First-principles data

gallium mononitride [P63mc, hexagonal], Ca substituting for Ga at an a-type threading edge dislocation (TED), Burgers vector 1/3⟨11-20⟩, line along [0001], glide plane (1-100), core structure: 8 ring, one defect per 10.4 Å of line
functional: r²SCAN
nearest-neighbor distance of Ca at the dislocation core, charge state -1: 2.33 Å
Löwdin charge on Ca at the dislocation core in charge state -1: 1.80 e
core-centre distance of the minimum-energy site, charge -1: 2.4 Å
percentage excess in Voronoi volume, in the pristine core, at its preferred site in charge state -1: 10.4 %